{"compound": "orthorhombic GeSe", "system": "Zn_Ge, each chemical potential set to the energy per atom of the pure element", "method": "HSE06", "remark": "not checked against measurements", "defect formation energy with EF halfway between the VBM and CBM [eV]": -0.56, "stable charge state q at midgap EF [e]": 0.00, "ΔEf(q = 0) with the Fermi energy at the VBM [eV]": -0.56, "ΔEf(q = -2) with the Fermi energy at the VBM [eV]": 1.90}
{"compound": "amorphous TiO2 with 4.1 OH per nm²", "system": "tricarbonyl(trimethylenemethane)ruthenium adsorbed on a full inhibitor layer of acetylacetone (enol) (bound by Hacac + OH* → C5H7O2* + H2O; 2.0 per nm²), 1.46 nm² cell", "method": "transition-state theory on HSE06-D3(BJ)//r2SCAN+rVV10", "remark": "not checked against measurements; one patch of a glass that a learned potential made; with estimated vibrations", "activation energy of non-dissociative desorption at 250 °C (Arrhenius) [eV]": 0.82, "common logarithm of k_des in s⁻¹ for the molecularly adsorbed species leaving intact at 150 °C": 7.8, "common logarithm of k_des in s⁻¹ for the molecularly adsorbed species leaving intact at 250 °C": 9.7, "common logarithm of k_des in s⁻¹ for the molecularly adsorbed species leaving intact at 350 °C": 10.9}
{"compound": "clean TiN(100)", "system": "reaction MoOF4 → MoF4* + O*, A = 1.16 nm², P = 10 Pa", "method": "transition-state theory on r2SCAN+rVV10", "remark": "this method missed its lab check on sticking probabilities; with estimated vibrations", "log10 A (s⁻¹), reaction from the adsorbed state, 250 °C": 12.5, "log10 of the rate constant from the adsorbed state in s⁻¹ at 250 °C": -8.0}
{"compound": "reaction CNH* → NH* + C* on Si-terminated hexagonal MoSi2(10-11)", "method": "harmonic transition-state theory on RPBE//rev-vdW-DF2", "log10 of the forward rate coefficient in s⁻¹ at 200 °C": -0.6, "log10 of the forward rate coefficient in s⁻¹ at 300 °C": 1.9, "log10 of the forward rate coefficient in s⁻¹ at 400 °C": 3.6, "log10 of the reverse reaction rate per site in s⁻¹ at unit coverages and 300 °C": -4.1}
{"compound": "atomic H adsorbed on Ru(0001) precovered with 12.6 O per nm²", "system": "1.59 nm² cell", "method": "RPBE//rev-vdW-DF2", "remark": "the same calculation in rev-vdW-DF2 missed its lab check on clean surfaces; the clean surface's cell may differ in width", "coverage-induced change in adsorption energy from the clean surface (positive if weaker) [eV]": 0.53}
{"compound": "m-HfO₂", "system": "Mo_Hf, global-minimum configuration found for each charge state", "method": "HSE06", "remark": "not checked against measurements", "defect relaxation volume in charge state +1 at EF = E_VBM [Å³]": -4.8, "relaxation volume of the defect with charge +1, electron chemical potential at the CBM [Å³]": -4.7}
{"compound": "the aqueous cleavage of the Si-Si bond of Si(BH3⁻)(SiH3)(OH)-SiH3 (a cluster model of silicon with boron) by water", "system": "3 further explicit waters, in pure water, an alternative to the lowest path found, direct path with no adduct", "method": "DLPNO-CCSD(T)/CBS//B3LYP-D4 plus ωB97M-V/SMD solvation", "remark": "this method missed its lab check", "overall free-energy barrier ΔG‡ (25 °C, largest climb from the reactants or any earlier minimum) [kJ mol⁻¹]": 135.7}
{"compound": "Al2Ti", "space_group": "Cmmm", "system": "r2SCAN structure, axes a < c < b", "method": "LAK", "ballistic-limit conductance per cross-sectional area, current crossing the (001) plane [×10¹⁵ S/m²]": 0.331, "ballistic-limit conductance per cross-sectional area, current crossing the (100) plane [×10¹⁵ S/m²]": 0.471, "ballistic-limit conductance per cross-sectional area, current crossing the (010) plane [×10¹⁵ S/m²]": 0.399, "ballistic-limit conductance per cross-sectional area, current crossing the (110) plane [×10¹⁵ S/m²]": 0.458, "ballistic-limit conductance per cross-sectional area, current crossing the (101) plane [×10¹⁵ S/m²]": 0.423, "ballistic-limit conductance per cross-sectional area, current crossing the (011) plane [×10¹⁵ S/m²]": 0.339}
{"compound": "an O vacancy near the interface of Al2O3 on cation-terminated In0.5Ga0.5As(001)", "system": "0.8 Å into the amorphous Al2O3 from interface 2, the lower cation-terminated (001) face of In0.5Ga0.5As against Al2O3, at a site bonded to 1 Al + 1 Ga + 1 In", "method": "TASK", "remark": "one site in one model; one charge is only metastable; includes a wider rearrangement of the stack; the same calculation in HSE06 missed its lab check", "+1/0 trap level above the In₀.₅Ga₀.₅As valence band edge [eV]": -0.50, "0/-2 trap level above the In₀.₅Ga₀.₅As valence band edge [eV]": 0.87, "-1/-2 trap level above the In₀.₅Ga₀.₅As valence band edge [eV]": 0.93}
{"compound": "alpha-Si₃N₄", "space_group": "P31c, no. 159", "system": "Pt_Si, Wyckoff position 6c, coordinated by 4 N at an average distance of 1.74 Å", "method": "HSE06", "remark": "a charge may not be stable", "max. stable charge state q [e]": 2}
{"compound": "M-phase (P21/c) Hf₀.₅Zr₀.₅O₂ (010) film with 6 layers of metal ions and vacuum on both sides", "system": "Hf and Zr ordered on alternate planes, bare 2×1 slab", "method": "r2SCAN+rVV10", "remark": "not checked against measurements", "specific surface energy (mean of both faces) [J m⁻²]": 1.69, "relative energy with the bulk monoclinic (P21/c) phase set to zero [meV per cation]": 466.3, "magnitude of the vacuum potential step across the slab [eV]": 0.02}
{"compound": "gaseous Mo(OEt)", "system": "name: ethoxomolybdenum", "method": "ωB97M-V//ωB97X-D3(BJ)", "Mo 5s contribution to the orbital from which the electron is removed in vertical ionisation [%]": 59, "Mo 4d contribution to the orbital from which the electron is removed in vertical ionisation [%]": 27, "O 2p contribution to the orbital from which the electron is removed in vertical ionisation [%]": 6, "proportion of the orbital losing an electron on vertical ionization that is not described by the free atoms' occupied shells [%]": 6, "r.m.s. radius of the orbital that loses an electron on vertical ionisation [Å]": 1.8}